crystal & system & method & remark & result \\
\hline
InGaZnO$_4$ in the amorphous state & Ga atom (bonded to 4 O; 3.00 Å from the defect) at an O vacancy (charge 0; the missing O was bonded to 1 In and 2 Zn; nearest metals Zn at 1.9 Å, In at 1.9 Å, Zn at 2.3 Å, Ga at 2.8 Å and Ga at 3.0 Å) & LAK on r2SCAN geometries & such values missed their lab check; a learned potential made the glass & ⁷¹Ga QCC (C_Q) 12.4 MHz \\
Ga$_2$O$_3$ in the amorphous state & Ga atom (bonded to 4 O; 3.51 Å from the defect) at interstitial H (charge +1; as a hydroxyl; nearest metals Ga at 2.4 Å, Ga at 2.5 Å, Ga at 2.8 Å, Ga at 3.3 Å and Ga at 3.3 Å) & LAK on r2SCAN geometries & such values missed their lab check; a learned potential made the glass; includes a lasting rearrangement of the glass & ⁷¹Ga QCC (C_Q) -18.6 MHz \\
amorphous InGaO_x (In/Ga = 1/5) & Ga atom (bonded to 5 O; 3.46 Å from the defect) at interstitial H (charge +1; as a hydroxyl; nearest metals Ga at 2.3 Å, Ga at 2.6 Å, Ga at 2.6 Å, Ga at 2.7 Å and Ga at 2.9 Å) & DFT (r2SCAN) & such values missed their lab check; a learned potential made the glass & ⁷¹Ga QCC (C_Q) 21.9 MHz; EFG tensor asymmetry 0.28 \\
amorphous In-Ga-Zn-O (In:Ga:Zn = 2:3:1) & Ga atom (bonded to 5 O at 1.87 to 2.03 Å), non-defective cell, melt-quench realization 1 & DFT (r2SCAN) & such values missed their lab check; a learned potential made the glass & ⁷¹Ga QCC (C_Q) 27.5 MHz; EFG tensor asymmetry 0.32 \\
amorphous Ga-Zn oxide (Ga:Zn = 1:5) & Ga atom (bonded to 4 O at 1.79 to 1.86 Å), defect-free, quenched sample 1 & DFT (r2SCAN) & such values missed their lab check; a learned potential made the glass & ⁷¹Ga QCC (C_Q) -6.8 MHz; EFG tensor asymmetry 0.51 \\
amorphous In-Ga-Zn-O (In:Ga:Zn = 1:1:2) & Ga atom (bonded to 4 O at 1.75 to 1.94 Å), non-defective cell, melt-quench realization 6 & DFT (r2SCAN) & such values missed their lab check; a learned potential made the glass & ⁷¹Ga QCC (C_Q) -33.4 MHz; EFG tensor asymmetry 0.57 \\
amorphous InGaO_x (In/Ga = 1/2) & Ga atom (bonded to 5 O; 3.72 Å from the defect) at interstitial H (charge -1; as H on metal; nearest metals Ga at 1.5 Å, Ga at 2.2 Å, Ga at 2.8 Å, Ga at 3.1 Å and Ga at 3.7 Å) & LAK on r2SCAN geometries & such values missed their lab check; a learned potential made the glass; usually not the lowest form at this charge; includes a lasting rearrangement of the glass & ⁷¹Ga QCC (C_Q) -29.5 MHz \\
amorphous In-Ga-Zn oxide (In:Ga:Zn = 1:3:2) & Ga atom (bonded to 4 O; 3.09 Å from the defect) at interstitial H (charge -1; as H on metal; nearest metals Zn at 1.6 Å, In at 2.1 Å, Ga at 2.4 Å, Ga at 3.1 Å and Ga at 3.2 Å) & LAK on r2SCAN geometries & such values missed their lab check; a learned potential made the glass; usually not the lowest form at this charge; includes a lasting rearrangement of the glass & ⁷¹Ga QCC (C_Q) 12.5 MHz \\